Computed values

r²SCAN run on MoTcCH (P3m1) finished: mean atomic volume = 9.4 Å³/atom
HSE06+D3 run on beta-SnS (Cmcm) finished: magnetic moment per atom = 0.00 μB per atom
r²SCAN run on LaRhP (No. 109) finished: mean atomic volume = 20.5 Å³/atom
r²SCAN+rVV10 run on Pt₅Bi₈I₃ (No. 12) finished: largest plasma energy ħω_p along any direction = 3.22 eV, intermediate-to-minimum plasma frequency ratio = 1.4
PBEsol, harmonic run on RbAc₂CuTeSe₃ (No. 63), element: Cu finished: PBEsol rms displacement of Cu along one axis at 298 K = 0.160 angstrom
r²SCAN run on ScMg6In3B8 (P-6m2) finished: magnetic moment per atom = 0.00 μB per atom
r²SCAN run on SrBi2Ta2O9 (I4/mmm) finished: electron density-of-states effective mass = 1.09 m_0, minimum directional electron effective mass = 0.34 m_0, heaviest principal electron mass = 7.56 m_0, energy separation to the next conduction band at the CBM = 0.02 eV, valence-band DOS effective mass = 5.47 m_0, hole effective mass in the lightest direction = 2.98 m_0
r²SCAN run on Ba₂CaF₆ (No. 139) finished: magnetic moment per atom = 0.00 μB per atom
G₀W₀@r²SCAN run on AgZr₂S₃Cl₃ (No. 157) finished: minimum direct gap from r²SCAN-based G₀W₀ = 3.44 eV, ΔE_g (direct minus fundamental, G0W0 from r²SCAN) = 0.08 eV
r²SCAN run on KCaF3 (Cmcm), temperature: 300 finished: LTC in the direction of easiest heat flow at room temperature from the phonon Boltzmann equation at the r2SCAN level = 3.64 W/(m K), minimum over directions of the lattice thermal conductivity κ_l at room temperature from r2SCAN Boltzmann transport = 1.57 W/(m K), κ_ph anisotropy ratio (max/min, 300 K, r2SCAN-BTE) = 2.31, Tr(κ_L)/3 of the isotopically pure material at room temperature (BTE, r2SCAN functional) = 2.64 W/(m K), mean relative phonon linewidth at room temperature (BTE, r2SCAN) = 4.1 %, Wigner coherence term as a fraction of the total lattice thermal conductivity at room temperature (r2SCAN, Boltzmann transport) = 15 %
r²SCAN+rVV10 run on BaHgBO₃ (No. 12) finished: ΔE_f = -2.30 eV per atom
DD-r²SCANH run on lithium magnesium nitride (No. 62) finished: energy by which the lowest direct gap exceeds the band gap with the DD-r2SCANH functional = 0.00 eV
r²SCAN run on LiFe₂Rh₂P₁₂ (No. 12) finished: magnetic moment per atom = 0.00 μB per atom
r²SCAN run on Pt2Cu7Al7 (C2/m) finished: D_calc = 7.55 g/cm^3, formation energy ΔE_cp relative to the most competing phases = 100 meV atom⁻¹, cohesive energy of the solid = 4.39 eV per atom, D(E_F) = 0.24 per eV per atom
r²SCAN+rVV10, from the Fermi surface run on AlB2-type BaGa₂ (No. 191) finished: average plasma frequency ω_p = 2.99 eV
derived from HSE06 and from r²SCAN's bands fitted to HSE06's (with spin-orbit coupling) run on BePdS₂ (No. 131), temperature: 300, bands: hse06, carriers: holes, doping: 19 finished: theoretical band gap in the presence of spin-orbit coupling = 1.69 eV